harmonic transition-state theory on rev-vdW-DF2 gives dissociation of adsorbed SiHOC(CH₃)(CHC(CH₃)(O)) into adsorbed SiOC(CH₃)(CHC(CH₃)(O)) and an adsorbed H atom on the (100) surface of Rh (remark: this method missed its lab check on barriers; the path may rise further; only an estimate, as no saddle converged) a log10 of the forward rate constant in s⁻¹ at 200 °C of 7.3, a log10 of the forward rate constant in s⁻¹ at 300 °C of 8.4, a log10 of the forward rate constant in s⁻¹ at 400 °C of 9.2 and a log10 of the reverse reaction rate per site in s⁻¹ at unit coverages and 300 °C of 4.6.
harmonic transition-state theory on RPBE//rev-vdW-DF2 gives the H-transfer step from adsorbed CHCCCHCCHO to the Ir(100) surface, CHCCCHCCHO* → CHCCCHCCO* + H* a log10 of the forward rate constant in s⁻¹ at 200 °C of 11.0, a log10 of the forward rate constant in s⁻¹ at 300 °C of 11.5, a log10 of the forward rate constant in s⁻¹ at 400 °C of 11.8 and a log10 of the reverse reaction rate per site in s⁻¹ at unit coverages and 300 °C of 6.5.
harmonic transition-state theory on rev-vdW-DF2 gives the reaction Zr(N(CH3)2)4* → Zr(CH3NCH2)(N(CH3)2)3* + H* on Al-terminated D023-ZrAl3(110) (remark: this method missed its lab check on barriers; the barrier may be too low, as DFT didn't follow the whole path) a log10 of the forward rate constant in s⁻¹ at 200 °C of 6.2, a log10 of the forward rate constant in s⁻¹ at 300 °C of 7.4, a log10 of the forward rate constant in s⁻¹ at 400 °C of 8.2, a log10 of the reverse reaction rate per site in s⁻¹ at unit coverages and 300 °C of 3.6 and a log10 of the reactive sticking probability at 300 °C of 0.0.
harmonic transition-state theory on RPBE//rev-vdW-DF2 gives MoCl₄* + B* → MoCl₃* + BCl* on Mo(321) (16.2 B/nm² precoverage) (A = 1.11 nm²) (remark: a pose with a barely broken bond is lower; an adsorbed state may be short-lived; it may split as it lands; the search may have missed a lower arrangement of the layer; only an estimate, as no saddle converged; may be too fast, as any rise to the separated fragments isn't counted) a log10 k_fwd (s⁻¹ per site, unit coverages) at 200 °C of 11.7, a log10 k_fwd (s⁻¹ per site, unit coverages) at 300 °C of 11.9 and a log10 k_fwd (s⁻¹ per site, unit coverages) at 400 °C of 12.1.
harmonic transition-state theory on RPBE//rev-vdW-DF2 gives the surface step Rh(CH₂CHCH₂)(CH₂CHCH)(ads) → Rh(CH₂CHCH₂)(ads) + CH₂CHCH(ads) on Al/Rh-terminated RhAl(110) with a preadsorbed I coverage of 3.0 nm⁻² (A = 1.01 nm²) (remark: the barrier may be too high, as the path starts above the reactants' lowest state; the saddle has no imaginary mode on a rigid slab; the barrier may be too low, as DFT didn't follow the whole path) a log10 of the forward rate constant in s⁻¹ at 200 °C of -2.2, a log10 of the forward rate constant in s⁻¹ at 300 °C of 0.5, a log10 of the forward rate constant in s⁻¹ at 400 °C of 2.3 and a log10 of the reverse reaction rate per site in s⁻¹ at unit coverages and 300 °C of 1.2.
harmonic transition-state theory on r2SCAN+rVV10//rev-vdW-DF2 predicts that the reaction AlH3(N(CH3)3)* → AlH2(N(CH3)3)* + H* on Al-terminated Al3Ta(110) precovered with 5.7 I per nm² (A = 1.4 nm²) (remark: the same calculation in rev-vdW-DF2 missed its lab check on clean surfaces' barriers; the layer rearranges into a higher form than its reference, and a lower one may exist; an adsorbed state may be short-lived; may be too fast, as any rise to the separated fragments isn't counted) has a log10 of the forward rate constant in s⁻¹ at 200 °C of 9.3, a log10 of the forward rate constant in s⁻¹ at 300 °C of 9.9 and a log10 of the forward rate constant in s⁻¹ at 400 °C of 10.4.
harmonic transition-state theory on RPBE//rev-vdW-DF2 gives the reaction SiClCH3* → CH3* + SiCl* on Si-terminated Mo5Si3(110) a log10 of the forward rate constant in s⁻¹ at 200 °C of -4.6, a log10 of the forward rate constant in s⁻¹ at 300 °C of -1.5, a log10 of the forward rate constant in s⁻¹ at 400 °C of 0.6 and a log10 of the reverse reaction rate per site in s⁻¹ at unit coverages and 300 °C of 2.5.
harmonic transition-state theory on r2SCAN+rVV10//rev-vdW-DF2 predicts that the reaction NH3* + I* → NH2* + HI* on Ni/Si-terminated NiSi(010) (axes b < a < c) (remark: the same calculation in rev-vdW-DF2 missed its lab check on barriers) has a log10 k_fwd (s⁻¹ per site, unit coverages) at 200 °C of -3.2, a log10 k_fwd (s⁻¹ per site, unit coverages) at 300 °C of -0.3, a log10 k_fwd (s⁻¹ per site, unit coverages) at 400 °C of 1.8 and a log10 of the reverse reaction rate per site in s⁻¹ at unit coverages and 300 °C of 11.1.
harmonic transition-state theory on RPBE//rev-vdW-DF2 predicts that the reaction SiClI2* → SiClI* + I* on Si-terminated HfSi(210) (axes b < c < a) has a log10 of the forward rate constant in s⁻¹ at 200 °C of 11.9, a log10 of the forward rate constant in s⁻¹ at 300 °C of 12.0, a log10 of the forward rate constant in s⁻¹ at 400 °C of 12.1 and a log10 of the reverse reaction rate per site in s⁻¹ at unit coverages and 300 °C of 9.9.
harmonic transition-state theory on RPBE//rev-vdW-DF2 predicts that SiH₂I₂(ads) → SiHI₂(ads) + H(ads) on Si-terminated RhSi(011), MnP structure with axes b < a < c, at an F precoverage of 10.1 nm⁻² (A = 1.58 nm²) (remark: the surface itself rearranges; the layer rearranges into a lower form than its reference; the layer has a lower arrangement that the search missed; the barrier may be too high, as the path starts above the reactants' lowest state; counts from the reactant's rearranged layer; the top may be too high, as its layer is in a higher form than the reactant's; may include a further rebuilding of the surface) has a log10 of the forward rate constant in s⁻¹ at 200 °C of -14.8, a log10 of the forward rate constant in s⁻¹ at 300 °C of -10.1 and a log10 of the forward rate constant in s⁻¹ at 400 °C of -6.7.
harmonic transition-state theory on RPBE//rev-vdW-DF2 predicts that HCOOH(a) → CHOH(a) + O(a) on Ru(0001) precovered with 1.3 hexafluoroacetylacetonato ligands/nm² (1.59 nm² cell, hfac: hexafluoroacetylacetonate) (remark: an adsorbed state may be short-lived) has a log10 of the forward rate constant in s⁻¹ at 200 °C of 1.1, a log10 of the forward rate constant in s⁻¹ at 300 °C of 3.0 and a log10 of the forward rate constant in s⁻¹ at 400 °C of 4.3.
harmonic transition-state theory on rev-vdW-DF2 gives Ni(tmeda)Cl₂* + AlH₂* → Ni(tmeda)Cl* + AlH₂Cl* on the Al-terminated NiAl(100) surface (tmeda: tetramethylethylenediamine) (remark: this method missed its lab check on barriers; the barrier may be too low, as DFT didn't follow the whole path; the barrier may be far too high, as the path may not begin at the reactant's lowest pose) a log10 k_fwd (s⁻¹ per site, unit coverages) at 200 °C of 4.8, a log10 k_fwd (s⁻¹ per site, unit coverages) at 300 °C of 6.4, a log10 k_fwd (s⁻¹ per site, unit coverages) at 400 °C of 7.5 and a log10 of the reverse reaction rate per site in s⁻¹ at unit coverages and 300 °C of 5.5.
harmonic transition-state theory on r2SCAN+rVV10//rev-vdW-DF2 predicts that the reaction Ru(chd)(CO)3* → Ru(CO)3* + chd* on Al-terminated RuAl(100) precovered with 1.2 chd per nm² (1.61 nm² cell, chd: 1,3-cyclohexadiene) (remark: the same calculation in rev-vdW-DF2 missed its lab check on clean surfaces' barriers; a lower path may have been missed; DFT didn't follow the whole path; may be too fast, as any rise to the separated fragments isn't counted) has a log10 of the forward rate constant in s⁻¹ at 200 °C of 6.3, a log10 of the forward rate constant in s⁻¹ at 300 °C of 7.6 and a log10 of the forward rate constant in s⁻¹ at 400 °C of 8.5.
harmonic transition-state theory on r2SCAN+rVV10//rev-vdW-DF2 gives SiH₃N(CH₃)₂(ad) → SiH₂N(CH₃)₂(ad) + H(ad) on Co/Si-terminated CoSi(100) precovered with PF₃ at 4.3 × 10¹⁴ cm⁻² (A = 1.17 nm²) (remark: the same calculation in rev-vdW-DF2 missed its lab check on clean surfaces' barriers; an adsorbed state may be short-lived; the slab's lower magnetic state isn't used; may be too fast, as any rise to the separated fragments isn't counted) a log10 of the forward rate constant in s⁻¹ at 200 °C of 11.4, a log10 of the forward rate constant in s⁻¹ at 300 °C of 11.5 and a log10 of the forward rate constant in s⁻¹ at 400 °C of 11.6.
harmonic transition-state theory on r2SCAN+rVV10//rev-vdW-DF2 gives the elementary step SiH₃Cl* → SiH₂Cl* + H* on the Si termination of Mo₃Si(110) at 17.0 nm⁻² O precoverage (A = 1.35 nm²) (remark: the same calculation in rev-vdW-DF2 missed its lab check on clean surfaces' barriers; the surface itself rearranges; the layer rearranges into a lower form than its reference; it may split as it lands; the layer has a lower arrangement that the search missed; counts from the reactant's rearranged layer; the top may be too high, as its layer is in a higher form than the reactant's; the search may have missed a lower arrangement of the layer; may include a further rebuilding of the surface; only an estimate, as no saddle converged) a log10 of the forward rate constant in s⁻¹ at 200 °C of -38.0, a log10 of the forward rate constant in s⁻¹ at 300 °C of -29.4 and a log10 of the forward rate constant in s⁻¹ at 400 °C of -23.4.
harmonic transition-state theory on r2SCAN+rVV10//rev-vdW-DF2 gives the reaction TiCpCl3* → TiCl3* + (Cp)* on Al-terminated γ-TiAl(110) precovered with 6.6 H per nm² (A = 1.37 nm²) (remark: the same calculation in rev-vdW-DF2 missed its lab check on clean surfaces' barriers; the energy of spin polarization is rev-vdW-DF2's; the layer rearranges into a lower form than its reference; counts from the reactant's rearranged layer; the top may be too high, as its layer is in a higher form than the reactant's; DFT didn't follow the whole path; the slab's lower magnetic state isn't used; may be too fast, as any rise to the separated fragments isn't counted) a log10 of the forward rate constant in s⁻¹ at 200 °C of 1.9, a log10 of the forward rate constant in s⁻¹ at 300 °C of 3.8 and a log10 of the forward rate constant in s⁻¹ at 400 °C of 5.2.